Computed values

The reaction C5H14NSi* + H2 → SiMe3(NMe2) + H* at a full inhibitor layer of (dimethylamino)trimethylsilane (bound by SiMe3(NMe2) → SiC5H14N* + ½ H2; 2.0 per nm²) on clean molybdenum (110) surface (10 Pa gas pressure, 1.54 nm² cell) was studied in transition-state theory on rev-vdW-DF2//r²SCAN+rVV10 (remark: r2SCAN+rVV10 missed its lab check on layers' densities and losses), where its activation energy for reaction out of the adsorbed state from the Arrhenius equation at 250 °C equals 0.20 eV, its log10 of the surface reaction rate constant relative to the adsorbed state, k in s⁻¹, T = 250 °C equals 10.4, its base-10 logarithm of the reverse rate coefficient in s⁻¹ at 250 °C equals 7.7, its Arrhenius activation energy of the gaseous product's desorption step, 250 °C equals 0.86 eV, its log10 of the first-order rate constant for desorption of the gaseous product in s⁻¹ at 250 °C equals 10.2 and its log10 of the reactive sticking coefficient at 250 °C equals -3.6. Within r²SCAN+rVV10, a free-standing (111)-cut slab of Pbca TiO₂ (brookite) containing 2 layers of metal atoms (indices in the a, b, c = 9.2, 5.4, 5.1 Å setting, adsorbate-free) (remark: not checked against measurements) is found to have a cation layer 1–2 spacing (numbering from the higher-E_vac side) of 3.409 Å. the TiSi(210) surface step from Si₃H₈* + Cl* to SiH₃SiH₂SiH₂* + HCl* (reaction on the Si-terminated slab, bulk cell b < c < a) was studied in rev-vdW-DF2 (remark: a lower path, on which other bonds change too, may exist), where its breaking Si-H bond distance at the TS equals 2.20 Å, its H···Cl distance in the TS geometry (bond making) equals 1.35 Å, its TS imaginary mode frequency with a frozen slab (absolute value) equals 339 cm^-1, its net Bader charge of the adsorbate at the transition state equals -1.26 e and its zero-point energy contribution to the forward activation barrier equals -0.10 eV. the gas-phase reaction GaMe2(OSiH3) → GaMe(OSiH3) + Me was studied in PBE0-D3(BJ), where its Ga-C bond distance to the departing ligand in the reactant complex equals 1.947 Å, its total Wiberg-Mayer bond index to the leaving ligand equals 0.88, its relaxed bond stiffness (inverse compliance) of the bond being cleaved equals 240 N/m, its Σq_Bader over the atoms of the leaving ligand, reactant state equals -0.39 e and its ΔE_elec for dissociation into unrelaxed fragments equals 354 kJ mol⁻¹. an isolated pair of neutral C and Cs atoms (lowest electronic state found, relative to the separate atoms) was studied in scalar-relativistic CCSD(T) (remark: not checked against measurements), where its interaction energy at a separation of 1 Å equals 70.64 eV, its interaction energy at a separation of 1.1 Å equals 45.40 eV, its interaction energy at a separation of 1.2 Å equals 28.89 eV, its interaction energy at a separation of 1.3 Å equals 18.29 eV, its interaction energy at a separation of 1.4 Å equals 11.54 eV and its interaction energy at a separation of 1.5 Å equals 7.246 eV. Within r²SCAN with semicore states, a Ga atom (bonded to 4 O at 1.86 to 1.87 Å) in amorphous oxide with a metal composition of In:Ga:Zn = 1:2:1 (quenched structure 4, no defects) (remark: such values missed their lab check; a learned potential made the glass) is found to have a quadrupole interaction constant C_Q of the ⁷¹Ga nucleus of -5.3 MHz. Within PBEsol ΔSCF on r²SCAN+rVV10 geometries, a surface Ti atom (bonded to 5 N, and to C of the adsorbate; 0.1 Å above the adsorbate-free surface's top heavy atom) beside intact adsorbed pyridine on clean TiN(100) (coverage 0.86 × 10¹⁴ cm⁻²) (remark: its lab check passed, but had no case like this; its calibration, in a metal, may not carry over) is found to have a Ti 2p3/2 core-electron binding energy (CEBE) from E_F on a scale anchored to one measured line of 454.92 eV. Within r²SCAN+rVV10//rev-vdW-DF2, the reaction ZrCl* → Zr* + Cl* on Si-terminated ZrSi2(021) (axes c < a < b) (remark: this method puts whole depositions too far uphill) is found to have a ΔE_rxn (species adsorbed separately) of 0.66 eV. Within LAK on r²SCAN geometries, an O atom (bonded to 1 In, 1 Ga and 1 Zn; 2.73 Å from the defect) at interstitial H (charge -1; as a hydroxyl; nearest metals Ga at 2.3 Å, Zn at 2.6 Å, Ga at 2.7 Å, Zn at 2.9 Å and Zn at 3.3 Å) in amorphous In-Ga-Zn oxide (In:Ga:Zn = 1:3:2) (remark: such values missed their lab check; a learned potential made the glass; metals trap two of the electrons, and in HSE06 such forms are almost never as stable as charge +1) is found to have a C_Q(¹⁷O) of 3.78 MHz. a free-standing (001) film of 8 cation layers cut from monoclinic (P21/c) Hf0.5Zr0.5O2 (Hf and Zr in alternate planes, with 2 × (O replaced by 2 F) on each face per 27 Å² cell) was studied in r²SCAN+rVV10 (remark: not checked against measurements), where its mean cation q_Bader (cation layer 7 from the higher-E_vac face) equals 2.66 e and its mean cation q_Bader (cation layer 8 from the higher-E_vac face) equals 2.76 e. Within PBEsol ΔSCF on r²SCAN+rVV10 geometries, a Ga atom (bonded to 3 C, and to O of the surface) of intact adsorbed GaEt3 on clean α-Al₂O₃(0001) (coverage 0.73 × 10¹⁴ cm⁻²) (remark: its lab check passed, but had no case like this; its calibration, in a metal, may not carry over; at best metastable, as a reacted form is lower) is found to have a Ga 2p3/2 core-level binding energy (CLBE, from the surface's pre-adsorption vacuum level, aligned to one measured peak) of 1122.16 eV. an O vacancy binding two H atoms in amorphous In-Ga-Zn-O (In:Ga:Zn = 5:1:6) (averaged across sites) was studied in HISS (remark: a learned potential made the glass; not checked against measurements; some of its traps are shallow in r2SCAN, and may ionise in a larger cell), where its (+2/0) defect level below the bottom of the conduction band equals -0.48 eV and its position of the +2/0 charge-state transition below the conduction band bottom, once each charge state has taken any downhill hop equals -0.41 eV. Within ωB97M-V/SMD//B3LYP-D4 with 12 explicit outer waters, the aqueous half-reaction [Co(C2H3N3)(H2O)5]³⁺ + e⁻ ⇌ [Co(C2H3N3)(H2O)5]²⁺ (ligand, in any protonation state: 1,2,4-triazole) (remark: the method's mean absolute error on like measurements is 0.19 V) is found to have a standard half-cell reduction potential versus SHE of 1.64 V. Within r2SCAN meta-GGA, NiAl(110) (CsCl structure type) with a single H atom adsorbed per surface supercell (lateral cell area of 93 Å²) (remark: not checked against measurements) is found to have a share of surface-reflected electrons that conserve k∥ of 0.90 and a proportion of electrons scattered into another band on reflection of 0.05. Within r²SCAN+rVV10 on rescaled rev-vdW-DF2 geometries, outward diffusion of H at the Al/Rh-terminated RhAl(110) surface (the most weakly bound atom of an adsorbed layer of 10.6 H atoms/nm² (8 per cell), with the others left on the surface, from its most stable site up to 2.15 Å deep to that on the surface) (remark: not checked against measurements) is found to have an energy barrier for the entire pathway, neglecting zero-point vibrational energy of 0.04 eV. the gas-phase reaction TiCl3(NEt2) → TiHCl3 + EtN=CHMe was studied in transition-state theory on ωB97M(2)//PBE0-D3(BJ) (remark: not checked against measurements; the saddle lies below the separated products), where its common logarithm of the unimolecular rate coefficient in the high-pressure limit (s⁻¹), 200 °C equals -9.8, its common logarithm of the unimolecular rate coefficient in the high-pressure limit (s⁻¹), 300 °C equals -5.7 and its common logarithm of the unimolecular rate coefficient in the high-pressure limit (s⁻¹), 400 °C equals -2.9.